The 119Sn Mössbauer parameters of tetragonal Ni₁₂ZnSn₃ (space group P4/mmm, no. 123) was studied in r2SCAN, where its mean isomer shift δ with respect to CaSnO₃ or SnO₂ equals 1.39 mm/s.
The 119Sn Mössbauer spectrum of C8H14Cl4O5Sn2 (space group P-1) was studied in r2SCAN+rVV10, where its mean isomer shift δ with respect to CaSnO₃ or SnO₂ equals 1.31 mm/s.
Within r2SCAN, the 119Sn Mössbauer spectrum of Y7Sn3C2 (space group I4/mmm) is found to have a mean isomer shift δ with respect to CaSnO₃ or SnO₂ of 1.71 mm/s.
Within r2SCAN, the 119Sn Mössbauer parameters of monoclinic Ba₂Ca₃Sn₄ (space group P2₁/c, no. 14) is found to have a mean isomer shift δ with respect to CaSnO₃ or SnO₂ of 1.99 mm/s.